Computed values

## the gas-phase oxidative addition Co(CO)2(NO) + CH3CH2I → Co(C2H5)I(CO)2(NO)
ωB97X-D3(BJ) results
R_C–I (reacting bond in reactant 2): 2.13 Å
Mayer bond order (MBO) of the reactive C–I bond in the second reactant: 1.03
C Hirshfeld charge (reaction site, second reactant): -0.08 e

## the transition state of the gas-phase oxidative addition Mo(CO)5 + CH3CH2I → Mo(C2H5)I(CO)5, singlet path
ωB97X-D3(BJ) results
bond-breaking C···I distance: 2.65 Å
Mayer bond index of the breaking C···I bond: 0.49
forming Mo–C bond length: 2.84 Å
Mayer bond order of the forming Mo-C bond: 0.37
forming Mo–I bond length: 2.85 Å
Mayer bond order of the forming Mo-I bond: 0.63

## the reactant complex of the gas-phase oxidative addition W(CO)5 + CH3CH2I → W(C2H5)I(CO)5, singlet
ωB97X-D3(BJ) results
r(C–I) of the scissile bond: 2.13 Å
Mayer bond order of the C–I bond broken in the reaction: 0.99
W–C separation for the bond created by the reaction: 3.91 Å
W-C Mayer bond order (bond formed by the reaction): 0.00
W–I separation for the bond created by the reaction: 2.79 Å
W-I Mayer bond order (bond formed by the reaction): 0.49

## formation of [Ir(C2H5)(acac)I] from [Ir(acac)] and CH3CH2I by gas-phase oxidative addition, acac: acetylacetonate
ωB97X-D3(BJ) results
C–I distance in the product (broken bond): 3.38 Å
C–I Mayer bond order in the product (broken bond): 0.02
interatomic distance R(Ir-C) of the newly created bond in the product: 2.00 Å
Ir-C Mayer BO (bond formed, product): 0.98
interatomic distance R(Ir-I) of the newly created bond in the product: 2.58 Å
Ir-I Mayer BO (bond formed, product): 0.89

## the gas-phase oxidative addition Rh(C2H4)Cp + CH3CH2I → Rh(C2H4)(C2H5)CpI
ωB97X-D3(BJ) results
C–I distance in the product (broken bond): 3.27 Å
C–I Mayer bond order in the product (broken bond): 0.03
interatomic distance R(Rh-C) of the newly created bond in the product: 2.07 Å
Rh-C Mayer BO (bond formed, product): 0.90
interatomic distance R(Rh-I) of the newly created bond in the product: 2.63 Å
Rh-I Mayer BO (bond formed, product): 0.88

## gaseous CI4⁻, doublet, anion of: tetraiodomethane
ωB97X-D3(BJ) results
C(center)–I(ligand) distance: 2.230 Å
∠I–C–I: 109 deg

## gaseous CI3, name: triiodomethyl radical
ωB97X-D3(BJ) results
C(center)–I(ligand) distance: 2.037 Å
∠I–C–I: 120 deg

## CuI + CH3 → Cu + CH3I abstraction channel in the gas phase
ωB97X-D3(BJ) results
length of the newly formed C–I bond in the second product: 2.12 Å
MBO of the newly formed C–I bond in product 2: 1.05
Hirshfeld charge of the carbon atom in the second product: -0.12 e

## gas-phase activation of CH3CH2I by Ir(acac)(CO)2 to give the oxidative-addition product Ir(C2H5)(acac)I(CO)2, acac: acetylacetonate
ωB97X-D3(BJ) results
remark: the path may end in a higher isomer of the product
C–I distance in the product (broken bond): 4.82 Å
C–I Mayer bond order in the product (broken bond): 0.16
interatomic distance R(Ir-C) of the newly created bond in the product: 2.10 Å
Ir-C Mayer BO (bond formed, product): 0.82
interatomic distance R(Ir-I) of the newly created bond in the product: 2.73 Å
Ir-I Mayer BO (bond formed, product): 0.65

## the reactant complex of the gas-phase oxidative addition RhCl(PF3) + CH3CH2I → Rh(C2H5)ClI(PF3), triplet
ωB97X-D3(BJ) results
r(C–I) of the scissile bond: 2.14 Å
Mayer bond order of the C–I bond broken in the reaction: 0.99
Rh–C separation for the bond created by the reaction: 3.73 Å
Rh-C Mayer bond order (bond formed by the reaction): 0.00
Rh–I separation for the bond created by the reaction: 2.74 Å
Rh-I Mayer bond order (bond formed by the reaction): 0.51

## transition state of the gas-phase oxidative addition Rh(acac)(CO) + CH3CH2I → Rh(C2H5)(acac)I(CO), singlet path; acac: acetylacetonate
ωB97X-D3(BJ) results
bond-breaking C···I distance: 2.39 Å
Mayer bond index of the breaking C···I bond: 0.67
forming Rh–C bond length: 2.44 Å
Mayer bond order of the forming Rh-C bond: 0.36
forming Rh–I bond length: 2.59 Å
Mayer bond order of the forming Rh-I bond: 0.72